Task: estimate the r2SCAN molecular dynamics result for the recoil ejection of O from the surface of initially bare Al(110), then modified (added O: 2.2 per nm²) (kick along the outward normal to the O atom, which has 3 O-Al bonds to the surface and is outermost, 0.90 nm² cell at 0 K, one trajectory after a recoil of 9.691 eV).
Answer: upward displacement of the O atom at 56.26 fs 3.54 angstrom and upward displacement of the O atom at 69.23 fs 4.02 angstrom

Q: What does r2SCAN molecular dynamics give for the recoil ejection of O from the surface of bare bixbyite Y2O3(111) (kick 25° from the outward normal at a random open azimuth to the outermost O, which has 3 O-Y bonds to the surface, 1.94 nm² cell at 0 K, single trajectory after a 12.43 eV recoil)?
A: The upward displacement of the O atom at 5.22 fs is 0.57 angstrom, the upward displacement of the O atom at 10.07 fs is 1.05 angstrom, the upward displacement of the O atom at 15.52 fs is 1.51 angstrom, the upward displacement of the O atom at 22.82 fs is 2.02 angstrom, the upward displacement of the O atom at 30.88 fs is 2.50 angstrom and the upward displacement of the O atom at 40.75 fs is 3.01 angstrom.

Task: estimate the r2SCAN molecular dynamics result for the recoil ejection of O from the surface of O/Ru(0001) at a coverage of 11.9 atoms/nm² (outward normal impulse on an outermost oxygen atom bound to the surface via 3 ruthenium neighbors, recoil energy 5.392 eV, one trajectory in a 0.76 nm² simulation cell at 0 K).
Answer: upward displacement of the O atom at 7.06 fs 0.53 angstrom, upward displacement of the O atom at 16.97 fs 1.05 angstrom, upward displacement of the O atom at 32.61 fs 1.57 angstrom and upward displacement of the O atom at 53.61 fs 2.06 angstrom